First-principles data

HSE06 run on HZO [Pc, no. 7], W dopant on a Hf site adjacent to a vacancy on the O sublattice, polar orthorhombic phase, Hf and Zr in alternate (001) planes, charge -1, spin 1/2, on the O site with 1 Hf and 2 Zr at a mean 2.11 Å, about C1 symmetry, nucleus: W with 5 O at 2.02 to 2.28 Å and 1 Zr at 2.81 Å, part of the defect and with the most spin (remark: transition-metal guests' couplings missed their lab check; this charge is never the stable one; the ground state is unsure; much of the isotropic part may be the PAW potential's error; the PAW potential made test molecules' isotropic parts too large; the orbital term is left out, and may be large; the isotropic part lacks core polarization; in a test radical the isotropic part was over 25% off the all-electron value) finished: ¹⁸³W hyperfine tensor principal value of smallest magnitude = -88.1 MHz, ¹⁸³W A-tensor principal component with the second-largest absolute value = -118 MHz, ¹⁸³W principal hyperfine coupling constant of largest magnitude = -168 MHz